Simulation summary

r²SCAN run on VCrPd (P4/nmm) finished: imaginary part of the interband dielectric function at 0.5 eV = 94, imaginary part of the interband dielectric function at 0.75 eV = 58, imaginary part of the interband dielectric function at 1 eV = 45, imaginary part of the interband dielectric function at 1.25 eV = 41, imaginary part of the interband dielectric function at 1.5 eV = 39, imaginary part of the interband dielectric function at 2 eV = 29
r²SCAN run on Pd5Bi (C2/m) finished: imaginary part of the interband dielectric function at 0.5 eV = 92, imaginary part of the interband dielectric function at 0.75 eV = 77, imaginary part of the interband dielectric function at 1 eV = 58, imaginary part of the interband dielectric function at 1.25 eV = 42, imaginary part of the interband dielectric function at 1.5 eV = 31, imaginary part of the interband dielectric function at 2 eV = 20
r²SCAN run on Ni2ZrIn (Pmma) finished: imaginary part of the interband dielectric function at 3 eV = 15, imaginary part of the interband dielectric function at 5 eV = 8.1
r²SCAN run on Nb4W3 (Cm) finished: imaginary part of the interband dielectric function at 0.5 eV = 100, imaginary part of the interband dielectric function at 0.75 eV = 43, imaginary part of the interband dielectric function at 1 eV = 29, imaginary part of the interband dielectric function at 1.25 eV = 23, imaginary part of the interband dielectric function at 1.5 eV = 23, imaginary part of the interband dielectric function at 2 eV = 23
r²SCAN run on LaPdCuAu (R3m) finished: imaginary part of the interband dielectric function at 3 eV = 10, imaginary part of the interband dielectric function at 5 eV = 5.6
r2SCAN+rVV10 run on Hg4CdSe5 (I-4m2) finished: imaginary part of the interband dielectric function at 0.5 eV = 4.2, imaginary part of the interband dielectric function at 0.75 eV = 3.8, imaginary part of the interband dielectric function at 1 eV = 3.8, imaginary part of the interband dielectric function at 1.25 eV = 3.6, imaginary part of the interband dielectric function at 1.5 eV = 3.7, imaginary part of the interband dielectric function at 2 eV = 4.7
r2SCAN+rVV10 run on BaSrBiF2 (I4mm) finished: imaginary part of the interband dielectric function at 3 eV = 0.28, imaginary part of the interband dielectric function at 5 eV = 7.6
r²SCAN run on Mg12In3Bi (P4/mmm) finished: imaginary part of the interband dielectric function at 3 eV = 7.6, imaginary part of the interband dielectric function at 5 eV = 1.5
r²SCAN run on TiIrSn (Pnma) finished: imaginary part of the interband dielectric function at 3 eV = 18, imaginary part of the interband dielectric function at 5 eV = 10
r²SCAN run on TaV2Au2 (I4/mmm) finished: imaginary part of the interband dielectric function at 3 eV = 18, imaginary part of the interband dielectric function at 5 eV = 9.5
r²SCAN run on La2AuZn4Si3 (P-4m2) finished: imaginary part of the interband dielectric function at 3 eV = 17, imaginary part of the interband dielectric function at 5 eV = 7.7
r²SCAN run on ZrNbZn4 (F-43m) finished: imaginary part of the interband dielectric function at 0.5 eV = 67, imaginary part of the interband dielectric function at 0.75 eV = 45, imaginary part of the interband dielectric function at 1 eV = 43, imaginary part of the interband dielectric function at 1.25 eV = 30, imaginary part of the interband dielectric function at 1.5 eV = 29, imaginary part of the interband dielectric function at 2 eV = 19
r2SCAN+rVV10 run on BaTl2Sb (P4mm) finished: imaginary part of the interband dielectric function at 3 eV = 17, imaginary part of the interband dielectric function at 5 eV = 6.5
r²SCAN run on Fe3InGe2 (P6/mmm) finished: imaginary part of the interband dielectric function at 0.5 eV = 49, imaginary part of the interband dielectric function at 0.75 eV = 37, imaginary part of the interband dielectric function at 1 eV = 27, imaginary part of the interband dielectric function at 1.25 eV = 29, imaginary part of the interband dielectric function at 1.5 eV = 27, imaginary part of the interband dielectric function at 2 eV = 25
r²SCAN run on ScRu2Si (Cmcm) finished: imaginary part of the interband dielectric function at 0.5 eV = 29, imaginary part of the interband dielectric function at 0.75 eV = 25, imaginary part of the interband dielectric function at 1 eV = 29, imaginary part of the interband dielectric function at 1.25 eV = 32, imaginary part of the interband dielectric function at 1.5 eV = 33, imaginary part of the interband dielectric function at 2 eV = 17
r²SCAN run on Rh2CuGa (Fm-3m) finished: imaginary part of the interband dielectric function at 0.5 eV = 27, imaginary part of the interband dielectric function at 0.75 eV = 34, imaginary part of the interband dielectric function at 1 eV = 24, imaginary part of the interband dielectric function at 1.25 eV = 17, imaginary part of the interband dielectric function at 1.5 eV = 16, imaginary part of the interband dielectric function at 2 eV = 18
r²SCAN run on Hf4Rh7Ge6 (Im-3m) finished: imaginary part of the interband dielectric function at 3 eV = 18, imaginary part of the interband dielectric function at 5 eV = 11
r²SCAN run on Au3Al2 (Pnma) finished: imaginary part of the interband dielectric function at 0.5 eV = 139, imaginary part of the interband dielectric function at 0.75 eV = 72, imaginary part of the interband dielectric function at 1 eV = 53, imaginary part of the interband dielectric function at 1.25 eV = 46, imaginary part of the interband dielectric function at 1.5 eV = 35, imaginary part of the interband dielectric function at 2 eV = 22
r²SCAN run on Ag2AuIn (I-4m2) finished: imaginary part of the interband dielectric function at 0.5 eV = 35, imaginary part of the interband dielectric function at 0.75 eV = 37, imaginary part of the interband dielectric function at 1 eV = 11, imaginary part of the interband dielectric function at 1.25 eV = 5.5, imaginary part of the interband dielectric function at 1.5 eV = 6.6, imaginary part of the interband dielectric function at 2 eV = 11
r2SCAN+U run on Sr4MgFe3O12 (Im-3m) finished: imaginary part of the interband dielectric function at 3 eV = 8.2, imaginary part of the interband dielectric function at 5 eV = 1.7
r²SCAN run on Hf2RuB2 (P4/mbm) finished: imaginary part of the interband dielectric function at 3 eV = 25, imaginary part of the interband dielectric function at 5 eV = 10
r2SCAN+rVV10 run on NH4Te2 (I-42m) finished: imaginary part of the interband dielectric function at 3 eV = 0.12, imaginary part of the interband dielectric function at 5 eV = 3.2
r²SCAN run on PdCu2Au3In3 (P-62m) finished: imaginary part of the interband dielectric function at 0.5 eV = 104, imaginary part of the interband dielectric function at 0.75 eV = 62, imaginary part of the interband dielectric function at 1 eV = 41, imaginary part of the interband dielectric function at 1.25 eV = 32, imaginary part of the interband dielectric function at 1.5 eV = 19, imaginary part of the interband dielectric function at 2 eV = 9.4
r²SCAN run on MgPt3Ga2 (P6/mmm) finished: imaginary part of the interband dielectric function at 3 eV = 9.9, imaginary part of the interband dielectric function at 5 eV = 4.5
r²SCAN run on Mg2RhIrSn4 (Amm2) finished: imaginary part of the interband dielectric function at 3 eV = 17, imaginary part of the interband dielectric function at 5 eV = 11
r²SCAN run on Sc3NiRh2In3 (P-62m) finished: imaginary part of the interband dielectric function at 3 eV = 14, imaginary part of the interband dielectric function at 5 eV = 7.3
r²SCAN run on CoNi (Pmmn) finished: imaginary part of the interband dielectric function at 3 eV = 13, imaginary part of the interband dielectric function at 5 eV = 4.2
r²SCAN run on Ca4RhAg2 (R-3m) finished: imaginary part of the interband dielectric function at 3 eV = 3.0, imaginary part of the interband dielectric function at 5 eV = 4.5
r²SCAN run on MoMnCo2 (P4/mmm) finished: imaginary part of the interband dielectric function at 3 eV = 24, imaginary part of the interband dielectric function at 5 eV = 8.6
r²SCAN run on YZrCu2Ga2 (P-6m2) finished: imaginary part of the interband dielectric function at 3 eV = 11, imaginary part of the interband dielectric function at 5 eV = 9.9
r²SCAN run on Ca2PtIn6 (P-3m1) finished: imaginary part of the interband dielectric function at 3 eV = 13, imaginary part of the interband dielectric function at 5 eV = 4.9
r²SCAN run on Sr3MgAl8 (R3m) finished: imaginary part of the interband dielectric function at 3 eV = 13, imaginary part of the interband dielectric function at 5 eV = 3.9